First-principles data

orthorhombic GaInAlPSb$_2$ (C222$_1$) / r2SCAN+rVV10 (remark: doubtful: it includes the strain energy of another functional's geometry) / energy of mixing from In2GaPSb2 and Al2GaPSb2 in the I-4m2 structure -4.401 meV/atom